Simulation summary

compound, symmetry, method, remark, result
FeGe, Pm-3m, PET-OMat-S (machine-learned potential), -, highest zone-centre vibration of the computed cell 275.9 cm⁻¹
CsRb3C4N4, Fmm2, PBEsol, -, highest zone-centre vibration of the computed cell 2092 cm⁻¹; energy of mixing from RbCN and CsCN in the Pmmn structure 1.795 meV/atom
Sr3Mg2CoO6, C2, r2SCAN, -, highest zone-centre vibration of the computed cell 665.1 cm⁻¹; largest spin moment on one atom 2.423 μB; energy of mixing from SrMgO2 and SrCoO2 in the P3121 structure -2.875 meV/atom
chalcopyrite ZnSnSb₂, -, PBEsol, -, highest zone-centre vibration of the computed cell 201.4 cm⁻¹
monoclinic Te₃SeO₈, "Pm, monoclinic", SevenNet-0+D3(BJ) (machine-learned potential), doubtful: it relaxed to a cell whose proportions differ from the given one's by over 8%, highest zone-centre vibration of the computed cell 794.2 cm⁻¹; energy of mixing from SeO2 and TeO2 in the Pmc21 structure 6.568 meV/atom
monoclinic SrZn₂Cl₆, "C2/m, monoclinic", PBEsol, -, highest zone-centre vibration of the computed cell 355.6 cm⁻¹
cubic FrCsKLaI₆, "F4̄3m, cubic", SG4, -, highest zone-centre vibration of the computed cell 144.6 cm⁻¹
hexagonal TaAu₂, "P6/mmm, hexagonal", PET-MAD-S 1.6 (machine-learned potential), -, highest zone-centre vibration of the computed cell 175.4 cm⁻¹
cubic La₃ScS, "Pm3̄m, cubic", MACE-MPA-0 (machine-learned potential), -, highest zone-centre vibration of the computed cell 296.4 cm⁻¹
BiSbF6, Amm2, r2SCAN, -, highest zone-centre vibration of the computed cell 471.0 cm⁻¹
Hg4SeS3, Amm2, PBEsol, -, highest zone-centre vibration of the computed cell 278.4 cm⁻¹; energy of mixing from HgS and HgSe in the P42/mnm structure 4.426 meV/atom
monoclinic HfTeS₄, "C2/m, monoclinic", HSE06+D3(BJ), -, highest zone-centre vibration of the computed cell 337.9 cm⁻¹
MgCdZn2Se3S, Cm, HSE06, -, highest zone-centre vibration of the computed cell 335.5 cm⁻¹; energy of mixing from MgCdZn2Se4 and MgCdZn2S4 in the I-42m structure 4.000 meV/atom
Y2Se3, Fddd, HSE06, -, highest zone-centre vibration of the computed cell 231.0 cm⁻¹
monoclinic LuSc₃Hf₂C₄, "C2, monoclinic", PET-MAD-S 1.6 (machine-learned potential), -, highest zone-centre vibration of the computed cell 588.4 cm⁻¹; energy of mixing from Sc2HfC2 and Lu2HfC2 in the Immm structure 3.378 meV/atom
trigonal SeAs₂O₆F₂, "P3̄, trigonal", HSE06+D3, -, highest zone-centre vibration of the computed cell 905.0 cm⁻¹